DFT results

When Te substituting for Se (3-fold site) in Co4InSe8 [I-4m2] (1 in 16) is calculated with r²SCAN-L, the substitution energy is 0.20 eV.
When a calcium-for-rubidium substitution in RbBaBr3 [#59] (1 out of 6) is calculated with DFT (LDA) (remark: doubtful: it includes the strain energy of another functional's geometry), the substitution energy is 1.02 eV.
When a silicon-for-germanium substitution in Ti4AlGeC2 [#187] (1 out of 4) is calculated with DFT (PBEsol), the substitution energy is 0.10 eV.
We ran DFT (PBEsol) on a gallium-for-platinum substitution (11-fold site) in Pt2Ge [#157] (1 out of 18) and found that its substitution energy is 0.06 eV.
When a barium-for-rubidium substitution (10-fold site) in Rb5CoTeO2 [#123] (1 out of 20) is calculated with DFT (r2SCAN), the substitution energy is -0.18 eV.
When Se substituting for Ga in Ga2S2Te [I41md] (1 in 12) is calculated with DFT (PBEsol), the substitution energy is 3.01 eV.
When Te substituting for Ge in In2Ge2O7 [Fd-3m] (1 in 8) is calculated with r²SCAN+rVV10 (remark: doubtful: it includes the strain energy of another functional's geometry), the substitution energy is 3.81 eV.
We ran DFT (PBEsol) on an indium-for-titanium substitution in TiAl2 [#65] (1 out of 12) and found that its substitution energy is 2.51 eV.
When Sc substituting for Nb (6-fold site) in Nb3Si2 [P4/mbm] (1 in 18) is calculated with DFT (r2SCAN), the substitution energy is -0.40 eV.
When a bromine-for-tellurium substitution in PtSeTe [#12] (1 out of 12) is calculated with hybrid DFT (HSE06) (remark: doubtful: it includes the strain energy of another functional's geometry), the substitution energy is 0.46 eV.
When Zr substituting for La in La3HfBi5 [P63/mcm] (1 in 12) is calculated with DFT (r2SCAN), the substitution energy is 2.57 eV.
When an aluminum-for-indium substitution in MgAg2InF7 weberite (1 out of 4) is calculated with r²SCAN+D3(BJ)-ATM, the substitution energy is -4.34 eV.